Computed values

## Dy₃AgSiSe₇ (space group P6₃, hexagonal)
r2SCAN+rVV10 results
density: 7.07 g/cm³
energy above competing phases: -1 meV/atom

## LiCrSe₂ (space group I4₁/amd, tetragonal)
r2SCAN+rVV10 results
largest atomic moment: 2.94 μB
magnetisation: 0.48 T
size of the spin polarisation at Fermi level: 99 %
lead of parallel spins over the best other order: 5.1 meV per magnetic atom

## Li₂MgGeO₄ (space group P2/c, monoclinic)
r2SCAN results
volume: 9 Å³ per atom

## CaNiAsH₂ (space group P6̄m2, hexagonal)
isotropic Eliashberg theory in PBEsol results
superconducting temperature by isotropic Eliashberg theory: 0.2 K

## GeF₂ (space group P2₁2₁2₁, orthorhombic)
rev-vdW-DF2 results
net magnetic moment: 0.0 μB per atom

## LaZn₂Al₂ (space group I4/mmm, tetragonal)
r2SCAN results
density: 5.43 g/cm³
energy above competing phases: -53 meV/atom
states at Fermi level: 0.31 per eV per atom

## Nb₃As₂Se₅ (space group I4mm, tetragonal)
HSE06 results
volume: 19 Å³ per atom

## NiCuSb (space group P6₃/mmc, hexagonal)
r2SCAN results
calculated band gap: 0.0 eV

## LiRh₂Sn (space group Fm3̄m, cubic)
PBEsol results
phonon-limited resistivity at 300 K along the best direction: 3.94 μΩ cm
ratio of the highest to the lowest resistivity by direction: 1.00
phonon-limited resistivity at 77 K by Ziman's formula: 0.63 μΩ cm
rise of the phonon-limited resistivity with temperature at 300 K: 0.368 % per K
Drude lifetime of the electrons at 300 K: 38.3 fs
plasma energy in PBEsol: 5.69 eV

## Ag₂Cr₂O₇ (space group C2/m, monoclinic)
the Bethe-Salpeter equation (on r2SCAN's bands) results
binding energy of the lowest singlet exciton by the Bethe-Salpeter equation: 0.274 eV
height of the first bright exciton above the lowest singlet: 42 meV
separation of the lowest singlet from the first that isn't dark: 4 meV
total oscillator strength of the first bright exciton: 0.29 per nm³
best-polarised oscillator strength of the first bright exciton: 0.9 per nm³
height of the lowest singlet exciton above the lowest triplet: 43.8 meV

## RuAl₂ (space group I4/mmm, tetragonal)
r2SCAN+rVV10 results
formation energy: -0.7 eV per atom

## Sm₃BiO₇ (space group Cmcm, orthorhombic)
r2SCAN results
remark: 4f moments left out
net magnetic moment: 0.0 μB per atom

## K₄HgSb₂ (space group R3̄m, rhombohedral)
r2SCAN+rVV10 results
volume: 43 Å³ per atom

## VO₂(OH) (space group Cc, monoclinic)
r2SCAN results
net magnetic moment: 0.0 μB per atom

## TlPb₂Nb₃O₁₀ (space group C2/m, monoclinic)
r2SCAN results
mean electron effective mass: 2.07 electron masses

## LiLaAsH (space group P-6m2)
r2SCAN results
volume: 17 Å³ per atom

## BaAuSi (space group P6̄m2, hexagonal)
PBEsol results
net magnetic moment: 0.0 μB per atom

## ScTiMoN (space group R3m, rhombohedral)
r2SCAN results
remark: the magnetic order is undecided
net magnetic moment: 0.1 μB per atom

## Ac₂GeTe₇ (space group Cmm2, orthorhombic)
r2SCAN+D4 results
volume: 33 Å³ per atom

## CsBi₂CuS₄ (space group Cmcm, orthorhombic)
r2SCAN results
net magnetic moment: 0.0 μB per atom

## KPd2As2 (space group C2/m)
r2SCAN results
phonon-limited resistivity at 300 K along the best direction: 28.39 μΩ cm
ratio of the highest to the lowest resistivity by direction: 30.24
phonon-limited resistivity at 77 K by Ziman's formula in r2SCAN: 9.10 μΩ cm
rise of the phonon-limited resistivity with temperature at 300 K in r2SCAN: 0.35 % per K
Drude lifetime of the electrons at 300 K in r2SCAN: 9.4 fs
plasma energy in r2SCAN: 3.31 eV

## ThBiSb (space group P4/nmm, tetragonal)
linear response in r2SCAN results
electron-phonon coupling λ in r2SCAN: 0.28

## Y₂MgGe₂ (space group P4/mbm, tetragonal)
r2SCAN results
root-mean-square Fermi velocity: 4.98 10⁵ m/s

## Hf₂CuSb₃ (space group P4̄m2, tetragonal)
r2SCAN results
phonon-limited resistivity at 300 K along the best direction: 33.07 μΩ cm